Computed values

Compound  Space group  Method  Remark  Result
Au₂Si  Pna2₁  r2SCAN  -  average partial charge on gold by Bader partitioning -0.47 e; average partial charge on silicon by Bader partitioning 0.94 e
Sr₂MgSn₂  C2/m  r2SCAN  metallic, and in good metals electrons carry most of the heat  B/G ratio 1.38; longitudinal wave velocity 4.01 km/s; vt 2.44 km/s; average sound velocity 2.70 km/s; Debye characteristic temperature 253 K; amorphous limit of the lattice thermal conductivity 0.49 W/(m·K)
Sr₂MgNi₃Ge₄  P-4m2  r2SCAN  -  real part of the dielectric function at 633 nm -6.1; imaginary part of the dielectric constant at a wavelength of 633 nm 10
CrAu₆Ga  Fmmm  r2SCAN  -  density of states at the Fermi level with spin-orbit coupling 0.35 per eV per atom
RbSrSbCl₆  P312  r2SCAN+rVV10  -  Rb 4p orbital occupancy per atom 6.0; DOS-weighted average of E − E_VBM over occupied Rb 4p states -9.26 eV; Sb 5s orbital occupancy per atom 2.0; DOS-weighted average of E − E_VBM over occupied Sb 5s states -6.86 eV; Sb 5p orbital occupancy per atom 1.9; Cl 3p orbital occupancy per atom 5.6
Sc₄Pt₃In  P4/mmm  r2SCAN  -  mean Sc Bader volume 10.7 Å3; mean Pt Bader volume 27.5 Å3; mean In Bader volume 24.7 Å3
CoNiSi4  R-3m  r2SCAN  -  position of the reflectivity dip 700 nm; reflectivity at the bottom of the spectral dip 28 %
FeIrAl₂  I4/mmm  r2SCAN  -  cell volume per atom 12.8 Å³ per atom
Cs₃NdAs₂O₆  P-3m1  r2SCAN  -  conduction-band density-of-states effective mass 4.0 mₑ; electron effective density of states (Nc) at room temperature 2e+20 per cm³; gap to the next-higher conduction band 0.00 eV; hole effective mass 1.5 mₑ; mh* (DOS) 1.5 mₑ; effective density of states in the valence band at room temperature 4.6e+19 per cm³
Rb₃Mg₂CdF₉  P-3m1  r2SCAN  -  enthalpy of formation -3.27 eV per atom
PdPtAgAu  R3m  r2SCAN  -  interband ε2 at 0.5 eV 63; interband ε2 at 0.75 eV 60; interband ε2 at 1 eV 46; interband ε2 at 1.25 eV 34; interband ε2 at 1.5 eV 27; interband ε2 at 2 eV 16
La₆Co₁₃Sb  I4/mcm  r2SCAN  -  total magnetic moment per atom 1.02 μB/atom
C₁₄H₂₂N₂Sn  Cmcm  r2SCAN+rVV10  -  shortest H–C distance 1.08 Å; shortest N–C distance 1.38 Å; shortest N–Sn distance 2.10 Å
Pd₂PtAl₃  P4/mmm  r2SCAN  -  cell volume per atom 14.3 Å³ per atom
C₂₆H₂₂N₄O₂  P-1  r2SCAN + spin-orbit coupling  -  SOC-corrected r2SCAN band gap 2.01 eV
La₂NiFeO₆  C2/m  r2SCAN+U  -  logarithmic volume derivative of the magnetic moment 0.09; bulk modulus (K) 171 GPa
Sc₃AuZn₂  P-3m1  r2SCAN  -  elastic modulus c11 170 GPa; elastic modulus c12 62.3 GPa; elastic modulus c13 48.3 GPa; elastic modulus c33 179 GPa; elastic modulus c44 39.3 GPa; elastic modulus c14 20.3 GPa
NaCr(SeO₄)₂  C2/m  r2SCAN  -  Cr 3d orbital occupancy per atom 4.0; DOS-weighted average of E − E_VBM over occupied Cr 3d states -2.04 eV; Se 4p orbital occupancy per atom 1.4; DOS-weighted average of E − E_VBM over occupied Se 4p states -6.52 eV; O 2p orbital occupancy per atom 4.9; DOS-weighted average of E − E_VBM over occupied O 2p states -3.44 eV
Ca₂Pt₄AuSi₃  P-4m2  r2SCAN  -  450 nm reflectance 45 %; 550 nm reflectance 58 %; 633 nm reflectance 62 %; 650 nm reflectance 62 %
Ba6Sb2PBr3  C2/m  r2SCAN+rVV10  -  formation energy relative to the convex hull 27 meV atom⁻¹; cohesive energy (E_coh) 4.05 eV per atom; calculated density 4.62 g/cc; formation enthalpy with spin-orbit coupling -1.805 eV per atom
Sn₂GeS₄  Cm  r2SCAN+rVV10 shifted to the HSE06 gap  -  long-wavelength index of refraction 2.93; ε_inf 8.59; optical constant n at 589 nm 3.64; long-wavelength refractive-index anisotropy 0.720; refractive-index anisotropy at 589 nm 1.658; E_onset (direct absorption, α = 1/μm) 1.61 eV
HfMnB₄  Pbam  r2SCAN  -  bulk modulus 242 GPa
Ba₂InGa₂As₄  C2/m  r2SCAN+rVV10  -  5d-projected local density of states at the Fermi level per eV per barium atom 0.25; 5s-projected local density of states at the Fermi level per eV per indium atom 0.40; 5p-projected local density of states at the Fermi level per eV per indium atom 0.087; 4s-projected local density of states at the Fermi level per eV per gallium atom 0.13; 4p-projected local density of states at the Fermi level per eV per gallium atom 0.099; 4s-projected local density of states at the Fermi level per eV per arsenic atom 0.016
Sr₂Au₄Ge₃As  P-4m2  r2SCAN  -  volume-normalized absorption cross section of a small nanosphere in water (400–700 nm) 22 μm²/μm³; volume-normalized absorption cross section of a small nanosphere in water (700–1350 nm) 6.2 μm²/μm³
Fe₂VO₃(PO₄)  Cm  r2SCAN+U shifted to the HSE06 gap  -  index of refraction at 589 nm along a principal axis tilted 11° from a 2.12; refractive index at 589 nm at 22° to the c axis 2.38; index of refraction for b-polarized light (589 nm) 2.44
MnNiRhSn  F-43m  r2SCAN  -  logarithmic volume derivative of the magnetic moment 0.60; bulk modulus (K) 162 GPa
SrFeF₄  I4/mcm  r2SCAN+U  -  antiferromagnetic-to-paramagnetic transition temperature 1.2 K; magnetic transition temperature from mean-field theory (MFT) 1.5 K; paramagnetic Curie–Weiss temperature -1.8 K; magnon band width 0.21 meV; max. magnon speed 0.13 km/s; minimum spin-wave velocity 0.08 km/s
Ni₉Sn₂Ge  P4/mmm  r2SCAN  -  bare plasma frequency ωpl 1.79 eV; √⟨v_F²⟩ 1.74 ×10⁵ m/s; bulk resistivity × electron mean free path 33.2 ×10⁻¹⁶ Ω m²; plasma frequency along the direction where it is lowest 1.56 eV; maximum Drude plasma frequency 1.90 eV; figure of merit ρλ along the optimal transport axis 30.3 ×10⁻¹⁶ Ω m²
SrIr₄P₃  P4/mmm  r2SCAN  -  interband ε2 at 0.5 eV 21; interband ε2 at 0.75 eV 20; interband ε2 at 1 eV 14; interband ε2 at 1.25 eV 15; interband ε2 at 1.5 eV 12; interband ε2 at 2 eV 19
Ba₃CaPb₂O₆  P-3m1  r2SCAN  -  Ba 5p orbital occupancy per atom 5.9; DOS-weighted average of E − E_VBM over occupied Ba 5p states -11.33 eV; Pb 6s orbital occupancy per atom 1.5; DOS-weighted average of E − E_VBM over occupied Pb 6s states -6.05 eV; Pb 6p orbital occupancy per atom 1.5; DOS-weighted average of E − E_VBM over occupied Pb 6p states -2.00 eV
DyIr₃B₂  P6/mmm  r2SCAN  -  density of states at the Fermi level with spin-orbit coupling 0.31 per eV per atom
C8H16Au2N8Ni  C2/m  r2SCAN+rVV10  -  elastic modulus c44 1.7 GPa; elastic modulus c55 7.7 GPa; elastic modulus c66 2.6 GPa; elastic modulus c15 9.0 GPa; elastic modulus c25 -4.8 GPa; elastic modulus c35 -2.4 GPa